Simulation summary

Ca2Ir3Si5 (No. 15)
functional: r2SCAN
(ρλ)_max (worst transport axis): 67.6 ×10⁻¹⁶ Ω m²

Sr3Zn7Al2 (R-3m)
functional: r2SCAN
(ρλ)_max (worst transport axis): 18.5 ×10⁻¹⁶ Ω m²

Ca2CuZn6 (P-3m1)
functional: r2SCAN
(ρλ)_max (worst transport axis): 13.5 ×10⁻¹⁶ Ω m²

TaIrPd (No. 63)
functional: r2SCAN
(ρλ)_max (worst transport axis): 40.0 ×10⁻¹⁶ Ω m²

Fe4Al3 (I4/mmm)
functional: r2SCAN
(ρλ)_max (worst transport axis): 36.5 ×10⁻¹⁶ Ω m²

FeRh4AgGa2 (P4/mmm)
functional: r2SCAN
(ρλ)_max (worst transport axis): 18.2 ×10⁻¹⁶ Ω m²
transport spin polarisation: 47 %

Y4Ta2Si3C3 (No. 15)
functional: r2SCAN
(ρλ)_max (worst transport axis): 92.8 ×10⁻¹⁶ Ω m²

Zr2Cu2GeSiP2 (P-4m2)
functional: r2SCAN
(ρλ)_max (worst transport axis): 65.4 ×10⁻¹⁶ Ω m²